DFT results

Ba2HfOS3 (space group Immm, orthorhombic)
functional: AM05
mean atomic volume: 23.6 Å3/atom

vanadium zirconium nitride V2ZrN (space group Cmmm, orthorhombic)
functional: LAK
density of electronic states g(E) within roughly 0.2 eV on either side of the Fermi level: 0.913 states/eV per atom
Fermi velocity averaged over the Fermi surface: 2.171 10⁵ m/s

BaRhInSn (space group R3m)
functional: DFT (r2SCAN)
density of electronic states g(E) within roughly 0.2 eV on either side of the Fermi level: 0.648 states/eV per atom
Fermi velocity averaged over the Fermi surface: 4.584 10⁵ m/s
directionally averaged bare plasma frequency: 3.942 eV
ab-plane unscreened plasma frequency: 4.282 eV
c-axis unscreened plasma energy: 3.151 eV
directionally averaged resistivity–mean free path product: 17.46 10⁻¹⁶ Ω m²

ScCuPb (space group F-43m)
functional: PET-MAD-S 1.6 (machine-learned potential)
frequency of the lowest Γ-point optical mode (negative values denote imaginary frequencies): 157.6 cm-1

zirconium aluminum antimonide ZrAlSb2 (space group Amm2, orthorhombic)
functional: PET-OMat-S (machine-learned potential)
bulk modulus B0: 76 GPa

SrAlGaB2O7 (space group R3, rhombohedral), (0001) in-plane biaxial strain of -3%
functional: hybrid DFT (HSE06)
remark: without LO-TO splitting
top zone-centre optical mode: 1336 cm-1

Hf3Co2Cu (space group P4/mmm)
functional: DFT (r2SCAN)
density of electronic states g(E) within roughly 0.2 eV on either side of the Fermi level: 0.819 states/eV per atom

LaSc2In3N6 (space group P3m1)
functional: DFT (r2SCAN)
frequency of the lowest Γ-point optical mode (negative values denote imaginary frequencies): 47.68 cm-1
directionally averaged lattice thermal conductivity κL at room temperature: 4.364 W/m·K
κL (⊥ c, 300 K): 4.681 W/m·K
isotropic average of the lattice thermal conductivity tensor at room temperature in the absence of isotopic disorder: 4.366 W/m·K

TiPtS3Se (space group P3m1, trigonal)
functional: DFT (LDA)
density of electronic states g(E) within roughly 0.2 eV on either side of the Fermi level: 0.316 states/eV per atom

copper zinc iodide Cu2ZnI4 (space group I-42m, tetragonal)
functional: DFT-PBEsol
electron effective mass m*: 0.21 m_0

half-Heusler TiPtGe (space group F-43m), -1.5% biaxial strain in the (110) plane
functional: evGW0@r2SCAN
theoretical Eg (direct): 2.339 eV

Sr4Ag (space group Pm-3m)
functional: PET-OMat-S (machine-learned potential)
bulk modulus B0: 16 GPa